Computed values

1. the reaction Ru(CH3)Cp(CO)2* → Ru(CH3)Cp(CO)* + CO* on Ru(0001) precovered with 1.9 (Cp) per nm², 1.59 nm² cell: harmonic transition-state theory on RPBE//rev-vdW-DF2 (remark: may be too fast, as any rise to the separated fragments isn't counted) log₁₀ of the reaction probability per gas-surface collision at 300 °C, without blocking by the layer -7.6
2. the reaction Rh(C2H4)2(Cp)* → Rh(C2H4)2* + (Cp)* on Rh(211) precovered with 7.3 CO per nm², 1.78 nm² cell: harmonic transition-state theory on r2SCAN+rVV10//rev-vdW-DF2 (remark: the same calculation in rev-vdW-DF2 missed its lab check on clean surfaces' barriers; only an estimate, as no saddle converged; the slab's lower magnetic state isn't used; may be too fast, as any rise to the separated fragments isn't counted) log₁₀ of the reaction probability per gas-surface collision at 300 °C, without blocking by the layer 0.0